Simulation summary

When the Pt_Si-Li_i associate in c-elemental silicon (charge state -1, S = 1, approximately Cs symmetry) is calculated with PBEsol on HSE06 geometries (remark: the ground state is unsure; sensitive to the k-mesh), the N↑ − N↓ summed over all Li atoms is 0.03 electrons, the N↑ − N↓ summed over all Pt atoms is 0.28 electrons and the N↑ − N↓ summed over all Si atoms is 1.69 electrons.
We ran hybrid DFT (HSE06) on O interstitial near the SiO2/Si3N4 interface (within amorphous Si3N4, 1.4 Å off interface 2, attached to 2 Si in charge state q = +2, to 2 Si in charge state q = -2) (remark: one site in one model; a metastable level; the glass itself may hold the carrier; its depth differs with its charge; this method missed its lab check) and found that its Franck–Condon (vertical) transition level from charge -1 to -2, above Ev of a-Si3N4 is 1.76 eV, its E_relax after vertical transition (-1 → -2) is 1.08 eV and its configuration-coordinate difference ΔQ between the -1 and -2 charge states is 2.2 amu^½ Å.
When the Hf_Si-Zr_Si associate in quartz (silicon(IV) oxide) [P3221, #154] (charge -1, spin 1/2, about C1 symmetry, nucleus: Si with 4 O at 1.58 to 1.63 Å, 5.16 Å from the atom with the most spin) is calculated with PBEsol on HSE06 geometries (remark: a lower, rearranged state exists), the Voronoi spin population of the atom is 0.005 electrons.
We ran harmonic transition-state theory on rev-vdW-DF2 on the decomposition of chemisorbed or physisorbed SiF2I2 to surface-bound SiF2I and I on Si/Ti-terminated Ti5Si3(0001) (remark: this method missed its lab check on barriers; the program warned about an electronic state; it probably has a faster way to split) and found that its log10 of the reverse rate constant in s⁻¹ at 300 °C, per site at unit coverages is -5.0 and its reactive sticking coefficient at 300 °C (log10) is 0.0.
We ran HSE06 (relaxed in HSE06) + transition-state theory with r2SCAN prefactors on an interstitial N2 molecule in amorphous In-Ga-Zn oxide (In:Ga:Zn = 1:1:4) (mean over sites beside voids) (remark: a learned potential made the glass; not checked against measurements; a lower hop is often missed; one hop doesn't show how mobile it is) and found that its log10 of the hop frequency (s⁻¹) of N2 over its lowest migration barrier at 100 °C, q = 0 is -12.0, its log10 of the hop frequency (s⁻¹) of N2 over its lowest migration barrier at 250 °C, q = 0 is -5.0 and its log10 of the hop frequency (s⁻¹) of N2 over its lowest migration barrier at 400 °C, q = 0 is -1.1.
We ran rev-vdW-DF2//r2SCAN+rVV10 on the reaction Hf* + 4 F* + 4 CH3OH(g) → Hf vacancy + Hf(OCH3)4(g) + 4 HF(g) at a top Hf atom (originally bonded to 6 F) on (-111)-oriented HfF4 surface (in-plane supercell area: 1.78 nm2) (remark: r2SCAN+rVV10 missed its lab check on which materials etch) and found that its overall reaction energy per atom removed is 4.13 eV.
We ran r2SCAN ΔSCF on r2SCAN+rVV10 geometries on a surface N atom (bonded to H and Si, and to N of the adsorbate; level with the adsorbate-free surface's top heavy atom) beside reacted atomic N (turned into NH (with H from the slab, on N)) on β-Si3N4(0001) with 6.0 NH2 and 6.0 NH per nm² (coverage 0.67 per nm²) (remark: its lab check passed, but had no case like this; other products may be lower) and found that its binding energy Eb of the nitrogen 1s level with respect to the vacuum level of the surface without adsorbates (calibrated to one measured line) is 403.29 eV, its nitrogen 1s core-electron binding energy shift (ΔCEBE) from the same level in the substrate is 2.88 eV, its initial-state contribution to the N 1s core-level shift relative to the substrate peak is 2.27 eV and its N 1s final-state shift vs. the substrate line is 0.61 eV.
We ran r2SCAN+rVV10 on a vacuum-separated ZrO2 (110) slab containing 6 cation planes and constructed from the tetragonal structure (space group P42/nmc) (hkl in the 3.6 × 3.6 × 5.2 Å cell setting, 1 HCl/26 Å² adsorbed on each face) (remark: not checked against measurements; it may have no barrier to the lower form; sensitive to the arrangement of H; only metastable; the k-mesh can miss a band edge) and found that its electron affinity (E_vac − bulk EC), higher-E_vac face is 3.33 eV and its bulk-referenced electron affinity (lower-vacuum-level side) is 3.21 eV.
When fluorine incorporated in place of oxygen in the amorphous InGaZnO4 network (on O site, pre-defect bond distances to Ga/Zn/In = 1.84/1.96/2.19 Å) is calculated with hybrid DFT (HSE06) (remark: a learned potential made the glass; not checked against measurements; one site in one model), the Fermi level, counted upwards from the conduction band minimum, at which the ion takes two electrons and parts into a neutral O vacancy and a distant ion (charge +1) is 0.80 eV.
We ran harmonic transition-state theory on RPBE//rev-vdW-DF2 on the conversion of adsorbed CH2C(O)O and adsorbed oxygen into adsorbed CHC(O)O and adsorbed OH on Ir(100) and found that its log10(kf/s⁻¹) at 200 °C, per site at unit coverages is 0.9, its log10(kf/s⁻¹) at 300 °C, per site at unit coverages is 3.0, its log10(kf/s⁻¹) at 400 °C, per site at unit coverages is 4.5 and its log10 of the reverse rate constant in s⁻¹ at 300 °C, per site at unit coverages is -1.2.
We ran DD-r2SCAN on the As_Ge-N_O associate in rutile germanium(IV) oxide (lowest-energy configuration for each charge state) (remark: not checked against measurements) and found that its relaxation volume (charge state +1, electron reservoir at the VBM) is 1.0 Å³ and its relaxation volume at charge +1, Fermi level at the bottom of the conduction band is 9.4 Å³.
We ran r2SCAN+rVV10 on the reaction AlCl3* + CO(g) → AlCl3(CO)* at a top Al atom (originally bonded to 3 O) on clean amorphous Al2O3 surface (in-plane supercell area: 1.11 nm2) (remark: not checked against measurements; a state may be metastable; one patch of a glass that a learned potential made) and found that its reaction energy of the ligand's uptake is -0.19 eV.
We ran r2SCAN ΔSCF on r2SCAN+rVV10 geometries on a C atom (in CHO2; bonded to H and 2 O) of reacted HCOOH (split into CHO2 (on Hf) and H (on O)) on hydroxylated m-HfO2(001) at a bridging OH coverage of 7.6 nm⁻² (adsorbate coverage of 0.95 per nm²) (remark: not checked against measurements; other products may be lower) and found that its initial-state C 1s core-level shift vs. C bonded to H and 2 O in gas-phase HCOOH is -0.18 eV.
We ran rev-vdW-DF2 on CO adsorbed on Mo(110) precovered with 6.2 I per nm² (1.12 nm² cell) (remark: this method missed its lab check on clean surfaces) and found that its ΔE_ads (negative for stable adsorption) is -1.75 eV and its ΔE_ads relative to the clean surface (positive = weaker adsorption) is 0.23 eV.
We ran hybrid DFT (HSE06) on N on O's site near the interface of amorphous Al2O3 on amorphous InGaZn4O7 (1.0 Å into the amorphous InGaZn4O7 from interface 1, at a site bonded to 1 Al + 2 Ga + 1 Zn) (remark: one site in one model; includes a wider rearrangement of the stack; this method missed its lab check; includes rebonding) and found that its configuration-coordinate difference ΔQ between the +2 and -1 charge states is 21.5 amu^½ Å.
We ran r2SCAN with semicore states on an O atom (bonded to 2 In, 1 Ga and 1 Zn at 1.87 to 2.18 Å) in In-Ga-Zn oxide (amorphous, 10:1:1 metal atomic ratio) (non-defective cell, melt-quench realization 5) (remark: such values missed their lab check; a learned potential made the glass) and found that its ¹⁷O quadrupole coupling constant (C_Q) is 3.14 MHz.
We ran hybrid DFT (HSE06) on an As vacancy near the interface of Al2O3 on As-terminated In0.5Ga0.5As(001) (6.8 Å from interface 1 toward the In0.5Ga0.5As bulk, top As-terminated (001) In0.5Ga0.5As/Al2O3 boundary, bonds to 2 Ga + 2 In) (remark: one site in one model; this method missed its lab check) and found that its defect effective U parameter centered on charge state +2 is -0.61 eV, its defect effective U parameter centered on charge state +1 is 1.31 eV and its defect effective U parameter centered on charge state 0 is -0.09 eV.
When an interstitial O2 molecule in amorphous In-Zn oxide (In:Zn = 1:5) is calculated with HSE06 (relaxed in HSE06) (remark: a learned potential made the glass; not checked against measurements, and a related check on crystals missed), the void-adjacent-site standard deviation of the effective U is 0.59 eV.
We ran HSE06+D3(BJ) + transition-state theory with a kT/h prefactor on an O vacancy near the interface of amorphous SiO2 on one-layer MoS2 (2.5 Å into the amorphous SiO2 from interface 1, total charge 0, reaction: Si-Si + NH3 → Si-NH2 + H-Si) (remark: one path at one site in one model; not checked against measurements) and found that its log10 of the zero-point-energy-corrected forward reaction frequency in Hz (s⁻¹) at 125 °C is -4.5, its log10 of the zero-point-energy-corrected forward reaction frequency in Hz (s⁻¹) at 400 °C is 2.8, its log10 of the ZPE-corrected reverse rate constant in s⁻¹ at 125 °C is -22.5 and its log10 of the ZPE-corrected reverse rate constant in s⁻¹ at 400 °C is -7.8.
When the removal of one surface atom as GaCl3(g) on GaAs(110) (initially clean) + 6.7 HCl(ads) per nm² (in-plane supercell area: 1.35 nm2) is calculated with RPBE//r2SCAN+rVV10 (remark: not checked against measurements; a rebuilt layer, which a real surface needn't reach; an upper bound), the lowest removal energy found among the sites, with any ligands supplied by the surface is 0.75 eV.
When a Ta_Sc center in cubic scandium sesquioxide (24d Wyckoff site with 6 oxygen neighbors, average site–O distance 2.12 Å) is calculated with hybrid DFT (HSE06) (remark: a charge may not be stable), the ZPL for capture of a valence-band hole (initial charge state +1) is 4.66 eV, the reorganisation energy λ for hole capture by a centre of charge +1 is 1.03 eV, the mean phonon energy Eph for capture of a hole by the +1 charge state is 82 meV, the lower limit of the Huang-Rhys parameter for hole capture at q = +1 is 12.6, the classical hole capture barrier (q = +1) is 3.17 eV and the peak emission energy Eem for hole capture at charge +1 (if radiative) is 3.62 eV.
We ran r2SCAN with semicore states on an O atom (bonded to 4 In at 2.13 to 2.41 Å) in amorphous In2O3 (non-defective cell, melt-quench realization 6) (remark: such values missed their lab check; a learned potential made the glass) and found that its ¹⁷O quadrupole coupling constant (C_Q) is 2.65 MHz.
We ran r2SCAN+rVV10 on an isolated P adatom on the bare AlN(10-10) surface and found that its nearest-neighbour distance to N at the saddle point for the most facile hop is 2.18 Å, its adatom height at the transition state of the easiest hop, relative to the clean surface's outermost atom is 1.52 Å, its q_Bader(TS), lowest-barrier hop is -0.36 e and its adatom local spin magnetic moment, magnitude, by Hirshfeld analysis at the saddle of the minimum-barrier hop is 0.31 μB.
We ran HSE06 on r2SCAN geometries on an O atom (bonded to 1 In, 1 Ga and 2 Zn; 2.85 Å from the defect) at an O vacancy with one H 3.5 Å away (charge -1; as H on metal; the missing O was bonded to 2 In and 1 Zn; the metals nearest to the vacant site are In at 1.6 Å, Zn at 1.7 Å, Zn at 1.8 Å, In at 3.6 Å and Zn at 4.0 Å) in In-Ga-Zn oxide (amorphous, 2:1:2 metal atomic ratio) (remark: such values missed their lab check; a learned potential made the glass; metals trap two of the electrons, and in HSE06 such forms are almost never as stable as charge +1) and found that its ¹⁷O quadrupole coupling constant (C_Q) is 1.78 MHz.